We ran vdW-DF-C09 on BaPtZn<sub>3</sub> (010) in No. 36 (18.0 Å thick layer) (remark: doubtful: it includes the strain energy of another functional's geometry) and found that its γ<sub>surf</sub> is 1.1 J/m^2.
We ran DFT-PBEsol on GaOSc<sub>3</sub> (10-10) in No. 194 (10.5 Å thick layer) and found that its γ<sub>surf</sub> is 1.4 J/m^2.
When CoCu<sub>2</sub>O<sub>2</sub>Se<sub>2</sub>Sr<sub>2</sub> (100) in No. 139 (3.9 Å thick layer) is calculated with DFT (r2SCAN) (remark: doubtful: it includes the strain energy of another functional's geometry), the γ<sub>surf</sub> is 0.7 J/m^2.
When PtTe (10-10) in No. 194 (7.3 Å thick layer) is calculated with PET-OMat-S (machine-learned potential), the γ<sub>surf</sub> is 0.3 J/m^2.
When Co<sub>4</sub>Ge<sub>4</sub>Sn<sub>2</sub>Y (001) in No. 121 (8.3 Å thick layer) is calculated with SevenNet-l3i5 (machine-learned potential), the γ<sub>surf</sub> is 0.8 J/m^2.
We ran SevenNet-l3i5 (machine-learned potential) on GaHf<sub>2</sub>Mn<sub>3</sub> (10-10) in No. 194 (8.5 Å thick layer) and found that its γ<sub>surf</sub> is 2.2 J/m^2.
When HgP<sub>2</sub> (100) in No. 33 (4.9 Å thick layer) is calculated with SevenNet-l3i5 (machine-learned potential), the γ<sub>surf</sub> is 0.2 J/m^2.
We ran SG4 on Cd<sub>4</sub>HgSe<sub>2</sub>Te<sub>3</sub> (010) in No. 160 (6.7 Å thick layer) (remark: doubtful: it includes the strain energy of another functional's geometry) and found that its γ<sub>surf</sub> is 0.2 J/m^2.